{"formula": "GaSe", "case": "sheet, +0.75% biaxial strain in its plane", "xc": "SCAN", "energy relative to the unstrained cell [meV/atom]": 1.205, "mean in-plane stress, positive in tension [N/m]": 0.860}
{"formula": "WGeSi", "sg": "Cmcm, orthorhombic", "case": "+1% isotropic strain within the (010) plane", "xc": "DFT (PBE)", "energy relative to the unstrained cell [meV/atom]": 3.509, "mean in-plane stress, positive in tension [GPa]": 4.279}
{"formula": "Ga3Al3AsP5", "sg": "P1", "case": "+3% shear strain between [100] and [001]", "xc": "DFT (PBE)", "energy relative to the unstrained cell [meV/atom]": 3.577, "shear stress [GPa]": 1.804}
{"formula": "Li2TaNbO6", "sg": "R-3", "case": "+1% uniaxial strain along [11-20], other dimensions held", "xc": "DFT (PBEsol)", "energy relative to the unstrained cell [meV/atom]": 0.732, "uniaxial stress, positive in tension [GPa]": 2.679}
{"formula": "In2Ga5AlN8", "sg": "P3m1", "case": "+0.8% biaxial strain in the (0001) plane", "xc": "PET-OMAD-S (machine-learned potential)", "energy relative to the unstrained cell [meV/atom]": 1.641, "mean in-plane stress, positive in tension [GPa]": 2.650}
{"formula": "FeNbTe4", "sg": "Pm, monoclinic", "case": "+3% isotropic strain within the (001) plane", "xc": "rev-vdW-DF2", "remark": "doubtful", "energy relative to the unstrained cell [meV/atom]": 12.64}
{"formula": "In6PAs5", "sg": "Cm, monoclinic", "case": "-4.5% (100) biaxial strain, out-of-plane dimension fixed", "xc": "MACE-MPA-0 (machine-learned potential)", "energy relative to the unstrained cell [meV/atom]": 48.48, "mean in-plane stress, positive in tension [GPa]": -6.515}
{"formula": "SnSiGe2", "sg": "Cm", "case": "-1% biaxial strain in the (001) plane", "xc": "GFN1-xTB (tight binding)", "energy relative to the unstrained cell [meV/atom]": 1.765, "mean in-plane stress, positive in tension [GPa]": -1.121}